crystal & functional & remark & activation barrier from the separately adsorbed reactants [eV] \\
\hline
reaction Ir(C2H4)2(Cp)* + O* → Ir(cyclo[CCHCHCHCH])(C2H4)2* + OH* on Ir(100) & optB88-vdW//rev-vdW-DF2 & the same calculation in rev-vdW-DF2 missed its lab check; a lower minimum lies just before the saddle; DFT didn't follow the whole path & 0.23 \\